First-principles data

* gaseous Ru(EtCp)(CO)⁻, triplet, anion of: carbonyl(ethylcyclopentadienyl)ruthenium: ωB97X-D3(BJ) q_Hirshfeld(Ru) 0.00 e, sum of Hirshfeld atomic charges over the ethylcyclopentadienyl ligand -0.57 e, Hirshfeld fragment charge of CO -0.43 e, Hirshfeld ρs(Ru) 1.58, Hirshfeld spin population on the ethylcyclopentadienyl ligand 0.22, Hirshfeld fragment spin population ρ_spin of the carbonyl ligand 0.19
* NiSi (nickel monosilicide) (Pnma), MnP-type, b < a < c, uniaxial tension along [011], all other stress components relaxed: r2SCAN (remark: the structure may change to another form before the highest stress) volume change at 15% tensile strain 5.4 %, volume change at 17.5% tensile strain 6.3 %, volume change at 18.8% tensile strain 6.7 %, volume change at 19.4% tensile strain 6.8 %
* [Co(C2H8N2)(OH)(H2O)2]+ in water, trigonal bipyramidal, quartet, ligand bound by 2 amine N; ligand, in any protonation state: ethylenediamine: B3LYP-D4/C-PCM with no outer waters highest harmonic vibrational frequency 3838 cm-1
* OH-terminated amorphous TiO2 (4.1 OH nm⁻²), reaction O-H* + Ru(EtCp)2 → O-Ru(EtCp)* + EtCpH (Ru(EtCp)2 = bis(ethylcyclopentadienyl)ruthenium) at a full inhibitor layer of butylphosphonic acid (bound by BuPO3H2 + OH* → PC4H10O3* + H2O; 3.4 per nm²), lateral cell area 1.46 nm², under 10 Pa of gas: transition-state theory on rev-vdW-DF2//r2SCAN+rVV10 (remark: not checked against measurements; from a constrained structure, not a true saddle; its electronic state is in doubt; one patch of a glass that a learned potential made; with estimated vibrations) lg(k/s⁻¹) for the reaction starting from the adsorbed state, 250 °C -74.1
* SiCl4 on the unhydroxylated clean wz-ZnO(10-10) surface, undissociated, 0.75 molecules/nm²: r2SCAN+rVV10 (remark: not checked against measurements; at best metastable, as a reacted form is lower in r2SCAN+rVV10) ΔE_ads (negative means binding) -0.72 eV
* splitting of molecularly adsorbed H2 into 2 H adatoms on the Si-terminated (112) facet of tetragonal-phase WSi2: optB88-vdW//rev-vdW-DF2 (remark: the same calculation in rev-vdW-DF2 missed its lab check) activation energy (Ea) relative to the adsorbed reactant state 0.72 eV, apparent activation energy relative to the gas-phase reactant 0.64 eV
* the gas-phase reaction SiMe3(OEt) + HF → SiMe3F + EtOH: CCSD(T)//PBE0-D3(BJ) (remark: not checked against measurements; the barrier from the reactants' complex may be much higher) Δ‡H (one step, 298 K, from separated reactants) 75.1 kJ mol⁻¹
* amorphous SiO2 surface with 4.1 OH groups per nm², band of the symmetric C-H stretch of CH3 bonded to C (one mode per cell) at the reacting site after the step O-H* + Si(nPr)Cl3 → O-Si(nPr)Cl2* + HCl, A_cell = 1.5 nm²: r2SCAN+rVV10 (remark: such values missed their lab check in r2SCAN+rVV10; one small patch, and a learned potential made the glass; the product may have lower forms) ν̃_harm 3020 cm-1, Morse estimate of the anharmonic vibrational wave number 2891 cm-1, harmonic band position after H → D exchange 2169 cm-1
* HF2⁻-mediated Si–Ge bond scission in the SiGe model cluster SiH(SiH3)2-GeH3 in water, extra explicit waters: 3, etchant: 1 M, mechanism: associative: PBE0-D3(BJ)/SMD//B3LYP-D4 (remark: this method missed its lab check) G_rel of the reactant complex (RC) at 25 °C, with the infinitely separated reactants set to zero 32.1 kJ mol⁻¹, ΔG‡(TS1) vs. separated reactants (Si–F formation, 25 °C) 68.3 kJ mol⁻¹, Gibbs free energy of the intermediate (adduct) relative to the separated reactants at 25 °C 64.7 kJ mol⁻¹, Gibbs free energy ΔG at 25 °C of the second transition state, involving cleavage of the Si–Ge bond and 2 hydrogen transfers, referenced to infinitely separated reactants 121.1 kJ mol⁻¹, G_rel of the product complex (25 °C, reference: infinitely separated reactants) -2.7 kJ mol⁻¹
* amorphous In-Ga-O with In:Ga = 1:5, H atom (of a hydroxyl; nearest O at 0.983 and 1.78 Å; its O has Ga at 1.83 Å (which has 4 O), Ga at 2.07 Å (5 O)) at interstitial H (charge +1; as a hydroxyl; nearest metals Ga at 2.3 Å, Ga at 2.6 Å, Ga at 2.6 Å, Ga at 2.7 Å and Ga at 2.9 Å): LAK on r2SCAN geometries (remark: such values missed their lab check, which had only other elements; a learned potential made the glass) ²H quadrupole coupling constant C_Q 0.232 MHz, ηQ 0.12
* adsorbate-free Cu2O(111), ordered monolayer of the phosphonic acid C11H25O4P (R-PO(OH)2 → RPO3H* + H*, R = 11-hydroxyundecyl, H* on a surface anion), areal density 4.84 nm⁻², 3-molecule supercell: BEEF-vdW on rev-vdW-DF2 geometries (remark: not checked against measurements; a non-stoichiometric surface may be more stable; not every molecule is bonded to the surface; protons moved, so the layer isn't quite the equation's product; includes a rearrangement of the surface) ΔE_rxn per molecule (vs uncoated surface + gas, negative if favourable) -2.28 eV
* gas-phase dissociative ionization e⁻ + Al(SiMe3)Cl2 → Al(SiMe3)Cl + Cl⁺ + 2 e⁻: r2SCAN-D4//ωB97X-D3(BJ) (remark: not checked against measurements) thermodynamic threshold (T = 0 K) 17.97 eV